Simulation summary

formula & system & theory & remark & transition-state energy relative to the separated reactants [eV] & ETS − EIS, with the adsorbed state as initial state (IS) [eV] & ETS(inhibited) − ETS(uninhibited), each at its best site [eV] \\
\hline
amorphous SiO2 with 4.1 OH per nm² & reaction O-H* + Ru(EtCp)(dmpd) → O-Ru(EtCp)* + Hdmpd (Ru(EtCp)(dmpd) = (2,4-dimethylpentadienyl)(ethylcyclopentadienyl)ruthenium) at a full inhibitor layer of trimethoxy(propyl)silane (bound by Si(nPr)(OMe)3 + H* → SiC5H13O2* + CH4O; 2.8 per nm²), 1.45 nm² cell & ωB97M-V//r2SCAN+rVV10 & not checked against measurements; from a constrained structure, not a true saddle; one patch of a glass that a learned potential made; the slab has a lower form & 3.13 & 3.88 & 3.58 \\
model native oxide of Cu: Cu₂O(100), bridging OH coverage 5.6 per nm² & reaction O-H* + HfCl4 → O-HfCl3* + HCl at a full inhibitor layer of butylphosphonic acid (bound by BuPO3H2 + OH* → PC4H10O3* + H2O; 5.6 per nm²), less one molecule per cell,, A = 1.43 nm² per cell & r2SCAN+rVV10 & not checked against measurements; from a constrained structure, not a true saddle; the reference layer relaxed to a lower form; the true top may be higher & 0.58 & 1.08 & 1.51 \\